Computed values

When the Al_Hf defect at the head-to-tail 90° (011) domain wall in Pca21 HfO2 (twinned by (a,c,b) so that b and c swap, net defect charge -1, site (0.5, 0.5, 0) of the nonpolar prototype cell, 74 Å² of domain wall for each defect, wall propagation with oxygens staying within their cation tetrahedra) is calculated with PBEsol on r²SCAN+rVV10 geometries (remark: not checked against measurements; the periodic cell distorts the wall's potential step; the wall slides freely from some places; only estimated from the clean wall's barrier; uncorrected for its images' field, which can attract the wall), the highest overall climb for the wall to pass the defect (easier direction) is 0.256 eV and the highest overall climb for the wall to pass the defect (harder direction) is 0.285 eV.
When Y in place of Hf paired with a vacancy of O at the 180° domain wall on (100) in polar orthorhombic (Pca21) HfO2 (with the tetragonal pattern kept and the polar layers in register, charge +1, defect at (0.5, 0, 0.5) and (0.25, -0.25, 0.75) of the non-polar parent's cell, 3-fold O site, one defect per 51 Å² of wall, wall moving with oxygen staying in its cation tetrahedron) is calculated with LDA on r²SCAN+rVV10 geometries (remark: not checked against measurements; the wall slides freely from some places; the fixed cell favours places midway through a step; depends on the cell's width; a well on the path isn't counted; uncorrected for its images' field, which can attract the wall), the highest overall climb for the wall to pass the defect (easier direction) is 0.879 eV and the highest overall climb for the wall to pass the defect (harder direction) is 1.058 eV.
When a missing O atom at the (010) 180° domain wall of ferroelectric orthorhombic Hf0.5Zr0.5O2 (space group Pca2₁) (wall: tetragonal pattern retained and polar layers in register, cation order: alternating planes along c, charge: +2, defect position: (0.25, 0.25, 0.25) in nonpolar parent cell, site: O (CN 4), wall area per defect: 53 Å², wall motion: O stays in its cation tetrahedron) is calculated with LDA on r²SCAN+rVV10 geometries (remark: not checked against measurements; the wall slides freely from some places; uncorrected for its images' field, which can attract the wall), the highest overall climb for the wall to pass the defect (easier direction) is 0.936 eV and the highest overall climb for the wall to pass the defect (harder direction) is 1.012 eV.
When Sc in place of Al paired with a vacancy of N at the 180° domain wall on (21-30) in wurtzite AlN (an IDB* with a kink every 2½ cells, whose step moves those kinks, charge +1, defect at (0.333, 0.667, 0) and (-0.333, 0.333, 0) of the non-polar parent's cell, one defect per 82 Å² of wall) is calculated with r²SCAN+rVV10 (remark: not checked against measurements; uncorrected for its images' field, which can attract the wall), the highest overall climb for the wall to pass the defect (easier direction) is 1.395 eV and the highest overall climb for the wall to pass the defect (harder direction) is 1.416 eV.